DFT results

Ir in place of one Ti atom in the top plane of the Ti(0001) surface; rev-vdW-DF2 (remark: magnetic, but relaxed without spin); vertical position of Ir above the clean surface's outermost atoms: -0.36 Å; off-center displacement of Ir: 0.60 Å; shortest Ir–Ti distance: 2.51 Å; Ir Bader charge: -2.12 e; Δr_max (host atoms): 0.20 Å